When TaNbP2 (space group Imm2) (+3% uniaxial strain along [010]) is calculated with r2SCAN, the energy relative to the unstrained cell is 11.43 meV/atom and the uniaxial stress, positive in tension is 7.651 GPa.
When CO2 (carbon dioxide) (space group C2221) is calculated with HSEsol, the calculated smallest direct gap is 9.103 eV.
We ran PBEsol on CaCoO2 (space group P4/mmm) and found that its volume is 11.2 Å³/atom.
We ran GLLB-SC on SbI3 (antimony(III) iodide) (space group R-3) (on the lattice of AsI3) and found that its electron effective mass is 0.52 m_e.